| formula | symmetry | system | functional | remark | isotropic ¹⁷⁷Hf hyperfine coupling a [MHz] | axial ¹⁷⁷Hf hyperfine coupling b (A∥ = a + 2b) [MHz] |
|---|---|---|---|---|---|---|
| HfO2 | Pca21 | interstitial H, charge 0, spin 1/2, about C1 symmetry, nucleus: Hf with 7 O at 2.03 to 2.27 Å, 4.66 Å from the atom with the most spin | DD-PBE0 on HSE06 geometries | hardly checked against measurements for such a metal; this charge is never the stable one; the electron may be partly the host's own; the orbital term is left out, and may be large; the isotropic part lacks core polarization | 20.7 | 0.65 |